BaCaSc2F10 in I4/mmm, at 300 K
functional: DFT-r2SCAN
phonon frequency below which 50% of the heat is carried for a grain size of 100 nm: 66 cm^-1
phonon frequency below which 90% of the heat is carried for a grain size of 100 nm: 304 cm^-1

Li4TaN3 in Ibca, temperature: 600 K
functional: DFT-r2SCAN
phonon frequency below which 50% of the heat is carried for a grain size of 100 nm: 72 cm^-1
phonon frequency below which 90% of the heat is carried for a grain size of 100 nm: 405 cm^-1

Ni3P2Se8 in P-3m1, at 300 K
functional: r2SCAN+rVV10
phonon frequency below which 50% of the heat is carried for a grain size of 100 nm: 32 cm^-1
phonon frequency below which 90% of the heat is carried for a grain size of 100 nm: 123 cm^-1

Ca5SnS6 in C2/m, temperature: 600 K
functional: DFT-r2SCAN
phonon frequency below which 50% of the heat is carried for a grain size of 100 nm: 118 cm^-1
phonon frequency below which 90% of the heat is carried for a grain size of 100 nm: 253 cm^-1

cobalt fluorosilicate in R-3, temperature: 600 K
functional: r2SCAN+U
phonon frequency below which 50% of the heat is carried for a grain size of 100 nm: 72 cm^-1
phonon frequency below which 90% of the heat is carried for a grain size of 100 nm: 401 cm^-1

Ba4Te3Se in Cmmm, temperature: 600 K
functional: r2SCAN+rVV10
phonon frequency below which 50% of the heat is carried for a grain size of 100 nm: 47 cm^-1
phonon frequency below which 90% of the heat is carried for a grain size of 100 nm: 82 cm^-1

cobalt metastannate in R-3, temperature: 300 K
functional: r2SCAN+U
phonon frequency below which 50% of the heat is carried for a grain size of 100 nm: 88 cm^-1
phonon frequency below which 90% of the heat is carried for a grain size of 100 nm: 221 cm^-1

Na2SnTeO6 in P21/c, at 600 K
functional: DFT-r2SCAN
phonon frequency below which 50% of the heat is carried for a grain size of 100 nm: 89 cm^-1
phonon frequency below which 90% of the heat is carried for a grain size of 100 nm: 362 cm^-1

Zn2HfO4 in C2/m, temperature: 300 K
functional: DFT-r2SCAN
phonon frequency below which 50% of the heat is carried for a grain size of 100 nm: 77 cm^-1
phonon frequency below which 90% of the heat is carried for a grain size of 100 nm: 230 cm^-1

Na4UO5 in I4/m, temperature: 300 K
functional: DFT-r2SCAN
phonon frequency below which 50% of the heat is carried for a grain size of 100 nm: 77 cm^-1
phonon frequency below which 90% of the heat is carried for a grain size of 100 nm: 445 cm^-1

NaAl(AsO4)F in C2/c, at 600 K
functional: DFT-r2SCAN
phonon frequency below which 50% of the heat is carried for a grain size of 100 nm: 96 cm^-1
phonon frequency below which 90% of the heat is carried for a grain size of 100 nm: 431 cm^-1

BaCoOS in Cmcm, at 300 K
functional: DFT-r2SCAN
phonon frequency below which 50% of the heat is carried for a grain size of 100 nm: 63 cm^-1
phonon frequency below which 90% of the heat is carried for a grain size of 100 nm: 217 cm^-1

tantalum oxide tribromide in C2/m, temperature: 300 K
functional: r2SCAN+rVV10
phonon frequency below which 50% of the heat is carried for a grain size of 100 nm: 113 cm^-1
phonon frequency below which 90% of the heat is carried for a grain size of 100 nm: 625 cm^-1

Zn2GeF8 in C2/m, at 300 K
functional: DFT-r2SCAN
phonon frequency below which 50% of the heat is carried for a grain size of 100 nm: 66 cm^-1
phonon frequency below which 90% of the heat is carried for a grain size of 100 nm: 236 cm^-1

vanadium tribromide in P-1, temperature: 600 K
functional: r2SCAN+U+rVV10
phonon frequency below which 50% of the heat is carried for a grain size of 100 nm: 41 cm^-1
phonon frequency below which 90% of the heat is carried for a grain size of 100 nm: 106 cm^-1

La2NiSnO6 in P2_1/c, temperature: 300 K
functional: r2SCAN+U
phonon frequency below which 50% of the heat is carried for a grain size of 100 nm: 62 cm^-1
phonon frequency below which 90% of the heat is carried for a grain size of 100 nm: 217 cm^-1